PBEsol gives ZnInPTe (space group R3m) (at the lattice parameters of ZnInPSe) a bulk modulus B0 of 90 GPa.
PET-OMat-S (machine-learned potential) gives Mn2SbBi (space group R-3m) a bulk modulus B0 of 63 GPa.
PBEsol predicts that half-Heusler TiNiPb (space group F-43m) has a bulk modulus B0 of 126 GPa.
PBEsol gives Zr2FeN (space group P6_3/mmc) a bulk modulus B0 of 171 GPa.
PET-OMat-S (machine-learned potential) gives ordered Rb2MgSn0.5Si0.5 (space group Amm2) a bulk modulus B0 of 12 GPa.
MACE-MPA-0 (machine-learned potential) gives CaZnSi (space group P-6m2) a bulk modulus B0 of 54 GPa.
SevenNet-0 (machine-learned potential) predicts that BaNiBiO6 (space group P312) has a bulk modulus B0 of 79 GPa.
MACE-MPA-0 (machine-learned potential) predicts that Fe9Al2Si (space group P-3m1) has a bulk modulus B0 of 173 GPa.